Calculated properties

amorphous SiO2 between Ru(0001) electrodes with 1.1 more O per nm², added O atom (bonded to 4 Ru at 1.91 to 1.93 Å; 3.5 Å into the electrode from the electrode's outer plane) at interstitial O (3.5 Å into the electrode from the electrode's outer plane) in a stack; LAK ΔSCF on r2SCAN geometries (remark: atoms' shifts narrowly missed their lab check; one small model of the interface; the shift's zero is unsure by a few tenths of an eV; includes this model's interface dipole); core-level O 1s binding-energy shift (relative to the mean line 3 to 5.5 Å from the metal in the amorphous SiO2 without the defect) -0.95 eV
Al2O3 on (0001) GaN, O atom (bonded to 1 H at 0.98 Å and 2 Al at 1.85 to 1.89 Å; bonded to the added H; 5.1 Å into the amorphous Al2O3 from the interface at the N face (000-1) of GaN) at interstitial H (charge +1; 5.3 Å into the amorphous Al2O3 from the interface at the N face (000-1) of GaN) in a stack; r2SCAN ΔSCF on HSE06 geometries (remark: atoms' shifts narrowly missed their lab check; one small model of the interface; the glass has partly ordered; includes a wider rearrangement of the stack); core-level O 1s binding-energy shift (relative to the mean line inside the amorphous Al2O3 without the defect) 1.52 eV